Calculated properties

Compound; Symmetry; Functional; Remark; Result
CdZn4S5; I-4; DFT-r2SCAN; -; formation energy -0.9 eV/atom
KNdTe2(0001)/CaF2(111) interface; -; r²SCAN+rVV10 with HSE06 band edges; 4f levels left out; "valence offset (film less substrate) 7.45 eV; conduction offset (film less substrate) -0.457 eV"
P-3m1 SiTe2(0001) on R-3m RbYS2(10-14); -; r²SCAN+rVV10; -; "shortest distance across 3.54 Å; interface dipole 0.418 eV"
MgV2O6(001)/monoclinic BiVO4(110) stack; -; r²SCAN+rVV10; -; "work of separation 0.736 J/m²; shortest distance across 1.98 Å; interface dipole 1.13 eV"
P-3m1 CaMg2As2(0001) on P63/mmc WSe2(0001); -; r²SCAN+rVV10 with HSE06 band edges; -; "valence offset (film less substrate) 0.991 eV; conduction offset (film less substrate) 1.42 eV"
BaMgF4(010)/Sr2Ta2O7(010) stack; -; r²SCAN+rVV10; -; "work of separation 1.13 J/m²; shortest distance across 2.45 Å; interface dipole 0.0153 eV"
F-43m LiZnN(110) on Fm-3m HfO2(110); -; r²SCAN+rVV10; -; "work of separation 3.01 J/m²; shortest distance across 1.84 Å; interface dipole 0.00137 eV"
Bi2Te3 on InSe; -; r²SCAN+rVV10 with HSE06 band edges; this method failed a lab check: barrier for holes; hole barrier from the lower sheet into the upper -0.809 eV